First-principles data

LiMgRhSn (space group F-43m) by DFT-r2SCAN → formation energy -0.55 eV per atom
Nd6O25Ti8 (space group P-1) by DFT-r2SCAN → density 5.56 g/cm³, decomposition energy (negative if stable) 30 meV atom⁻¹
BaFe2HoO5 (space group P4/mmm) by PBEsol, harmonic → PBEsol frequency of the lowest zone-center optical mode (imaginary given as negative) 76 cm^-1, highest zone-centre vibrational frequency in PBEsol neglecting LO–TO splitting 522 cm^-1, min ωph(q) over cell-doubling q (PBEsol, < 0 if imaginary) 50 cm^-1, largest imaginary phonon frequency from PBEsol (shown as negative, 0 if none) 0 cm^-1, ω_max (PBEsol phonons) 584 cm^-1, PBEsol mean phonon frequency ⟨ω⟩ 268 cm^-1
AgTh2 (space group I4/mcm) by anisotropic Eliashberg theory in PBEsol → critical temperature within the anisotropic Migdal–Eliashberg formalism 3.1 K; vs experiment: superconducting temperature 2.26 K
Al2LuPt2 (space group I4/mmm) by DFT-r2SCAN → density 11.46 g/cm³, decomposition energy (negative if stable) 40 meV atom⁻¹, E_coh per atom 5.75 eV per atom, DOS(EF) 0.47 per eV per atom
ZnZr2 (space group I4/mmm) by DFT-r2SCAN → ρ(300 K) for 8 nm × 8 nm wire from r2SCAN 58.2 μΩ cm
Ba2SnS3F2 (space group Pnma) by DFT-r2SCAN → formation energy -2.46 eV per atom
Co2MgP2 (space group I4/mmm) by DFT-r2SCAN (remark: the magnetic order is undecided) → net magnetic moment μ 0.00 μ_B/atom